First-principles data

Crystal	Space group	Functional	Cell length a [angstrom]	c-axis length [angstrom]
CdZn<sub>3</sub>S<sub>2</sub>Se<sub>2</sub>	P-4m2	DFT (r2SCAN)	3.983	11.36